DFT results

Crystal  Symmetry  System  Theory  Remark  Result
ordered Hf0.5Zr0.5O2  Pc  Al_Hf–Ti_Hf pair, polar orthorhombic phase, Hf and Zr in alternate (001) planes, charge -1, atom: Ti with 7 O at 1.88 to 2.60 Å, part of the defect  HSE06 ΔSCF on r2SCAN geometries  such values missed their lab check, which had only other elements  Ti 2p core-level binding energy shift relative to substitutional Ti on the Hf site in charge state 0 -0.40 eV
monoclinic zirconium dioxide  P21/c  Sc_Zr–Ti_Zr pair, charge -1, atom: Ti with 7 O at 1.83 to 2.37 Å, part of the defect  HSE06 ΔSCF on r2SCAN geometries  such values missed their lab check, which had only other elements  Ti 2p core-level binding energy shift relative to substitutional Ti on the Zr site in charge state 0 -0.30 eV